First-principles data

Within HSE06 hybrid DFT, the C_Si defect in quartz (silicon(IV) oxide) in P3221 (charge -1, spin 1/2, about C1 symmetry, nucleus: O with 1 C at 1.36 Å and 1 Si at 1.63 Å, 1.36 Å from the atom with the most spin, the lower in isotropic coupling's size of 2 such) (remark: this charge is never the stable one) is found to have a ¹⁷O principal hyperfine coupling constant (smallest in magnitude) of 12.0 MHz, a principal component of A(¹⁷O) with the second-largest magnitude of 12.7 MHz, a ¹⁷O principal hyperfine coupling constant (largest in magnitude) of -42.4 MHz and a core-polarization contribution to the ¹⁷O isotropic hyperfine coupling constant of 13.5 MHz.
The N_O–Si_Hf pair in m-hafnium(IV) oxide (charge +2, spin 1/2, on the O site with 3 Hf at a mean 2.08 Å, about C1 symmetry, nucleus: O with 3 Hf at 2.04 to 2.12 Å, 2.61 Å from the atom with the most spin) was studied in HSE06 hybrid DFT, where its ¹⁷O principal hyperfine coupling constant (smallest in magnitude) equals -11.2 MHz, its principal component of A(¹⁷O) with the second-largest magnitude equals -11.2 MHz, its ¹⁷O principal hyperfine coupling constant (largest in magnitude) equals -22.2 MHz and its core-polarization contribution to the ¹⁷O isotropic hyperfine coupling constant equals 2.56 MHz.